First-principles data

ordered Sn₀.₂Ge₀.₈Te (space group Cm)
functional: MACE-MPA-0 (machine-learned potential)
bulk modulus B0: 29 GPa

CdAuP3 (space group C2/m)
functional: SevenNet-l3i5 (machine-learned potential)
bulk modulus B0: 63 GPa

ordered AlAs₀.₅Sb₀.₅ (space group P3m1)
functional: DFT-PBEsol
bulk modulus B0: 61 GPa

Ba2 Ge1 In1 Mg1 Si1 (space group Cm)
functional: PET-MAD-S 1.6 (machine-learned potential)
bulk modulus B0: 39 GPa

ordered HgTe₀.₅S₀.₅ (space group P4̄m2)
functional: Stillinger-Weber (force field)
bulk modulus B0: 51 GPa

HfTiW2O8 (space group P1)
functional: MACE-MPA-0 (machine-learned potential)
bulk modulus B0: 173 GPa

ordered PdGe₀.₅Si₀.₅ (space group Pmc2₁)
functional: PET-MAD-S 1.6 (machine-learned potential)
bulk modulus B0: 133 GPa

nickel palladium germanide (NiPdGe₂) (space group Pmn2₁)
functional: DFT-PBE
bulk modulus B0: 122 GPa